With r2SCAN+rVV10, we obtain for the (010) 180° DW in polar Pca21-phase HfO2 (with the tetragonal pattern reversed and the polar layers shifted by half a cell, at -3% biaxial strain across the polar axis) a mean bond length of Hf (inside a domain) of 2.117 Å, a mean bond length of Hf (at the wall) of 2.120 Å and a mean bond length of Hf (at the moving wall's transition state) of 2.149 Å. With r2SCAN+rVV10, we obtain for the (010) 180° DW in polar Pca21-phase Hf0.5Zr0.5O2 (with the tetragonal pattern reversed and the polar layers shifted by half a cell, cations ordered in planes that alternate along c, at +1% biaxial strain across the polar axis) a mean bond length of Hf (inside a domain) of 2.154 Å, a mean bond length of Zr (inside a domain) of 2.169 Å, a mean bond length of Hf (at the wall) of 2.153 Å, a mean bond length of Zr (at the wall) of 2.170 Å, a mean bond length of Hf (at the moving wall's transition state) of 2.139 Å and a mean bond length of Zr (at the moving wall's transition state) of 2.188 Å.